| Compound | Space group | Case | Functional | Remark | Result |
|---|---|---|---|---|---|
| Sn2Si6C2Ge5P | Cm | far pair | DFT-r2SCAN | - | density of states within about 0.4 eV of the Fermi energy 0.152 states/eV per atom; E_int of the pair (< 0 for attraction) 0.350 eV |
| triclinic scandium(III) telluride | P-1, #2 | As_Te (4-fold site), 1-in-18 replacement | DFT-PBEsol | - | substitution energy 1.02 eV |
| triclinic Rb4ThSe4 | P-1, #2 | - | DFT-HSE06 | - | volume 40.8 Å^3/atom |
| tetragonal ordered WGe0.8Si1.2 | I4mm, #107 | Mo_W (next to 4 Ge and 6 Si), with 20% molybdenum | SCAN | - | density of states within about 0.4 eV of the Fermi energy 0.142 states/eV per atom |
| orthorhombic Sr5Bi3O | Fmmm, #69 | Sb_Bi (9-fold site), 1-in-12 replacement | HSEsol | doubtful: the cells may differ in a second way, such as a distortion that only some of them made, so their differences needn't come from the stated change | density of states within about 0.4 eV of the Fermi energy 0.166 states/eV per atom |
| monoclinic SrZrPdTe3 | P2_1/m, #11 | (010) surface plane, 4.1 Å slab | DFT-PBEsol | - | E_surf 0.53 J/m2 |
| tetragonal Ni3Co4Ru | P4/mmm, #123 | - | SOGGA | - | density of states within about 0.4 eV of the Fermi energy 1.428 states/eV per atom; degree of spin polarisation around EF -32.01 %; largest atomic spin magnetic moment 1.348 μ_B |
| Hf5ZrTi2N4 | P1 | - | DFT-PBEsol | - | density of states within about 0.4 eV of the Fermi energy 0.465 states/eV per atom |
| monoclinic BaSrSn3O8 | Cm, #8 | - | DFT-HSE06 | - | median optical excitation energy 10.80 eV |
| tetragonal Ga4Al2P3As3 | P-4m2, #115 | Sn_Ga (site 1 of 2), 1-in-16 replacement | DFT (LDA) | doubtful: it includes the strain energy of another functional's geometry | substitution energy 1.49 eV |
| hexagonal YH3O3 | P6_3/m, #176 | Ba_Y, 1-in-4 replacement | rMGGAC | - | theoretical max. energy gap near EF 4.450 eV; theoretical occupied-unoccupied gap 0.000 eV |
| BaGeOsO6 | P312 | neutral Cu interstitial, 27-atom cell | r2SCAN+D3(BJ) | - | total magnetic moment per cell 3 μ_B |
| orthorhombic CoNi14Cu | Amm2, #38 | - | DFT-r2SCAN | - | density of states within about 0.4 eV of the Fermi energy 1.155 states/eV per atom; degree of spin polarisation around EF -73.87 %; largest atomic spin magnetic moment 2.026 μ_B |
| TaMnCo2 | Fm-3m | - | DFT-PBEsol | - | density of states within about 0.2 eV of the Fermi energy 0.681 states/eV per atom; mean magnitude of the group velocity on the Fermi surface 3.112 10⁵ m/s; degree of spin polarisation around EF 50.33 %; arithmetic mean of the Voigt and Reuss shear moduli 87.06 GPa; Young's modulus (Voigt–Reuss–Hill average) 230.6 GPa; elastic stiffness c11 297.6 GPa |
| Ni3C | P6322 | (11-20) surface, 4.5 Å film | HISS | - | density of states within about 0.2 eV of the Fermi energy 0.395 states/eV per atom |
| Ba2CN2Br2 | C2/m | - | DFT-r2SCAN | doubtful | mh* (harmonic average over directions) 2.534 m_e |